Computed values

Compound, Symmetry, Case, Functional, Magnetic moment [μB per atom]
Fe2Pd8Au, -, "(001) film, about 12 Å thick (on the ordered crystal's own axes)", PBEsol, 0.82
hexagonal CuAuO2, P6_3/mmc, -, optPBE-vdW, 0.26